When magnesium cadmium mercury telluride (MgCdHg2Te4) [R3m] is calculated with GGA-PBEsol, the lowest optical phonon at the zone centre (negative if imaginary) is 17.87 cm⁻¹.